Computed values

Y$_{2}$In$_{3}$SbTe$_{6}$ [Cm, no. 8] by optB88-vdW (remark: doubtful: it includes the strain energy of another functional's geometry) => energy relative to the composition-weighted average of InYTe$_{2}$ and InSbTe$_{2}$ in their R3m forms 7.447 meV per atom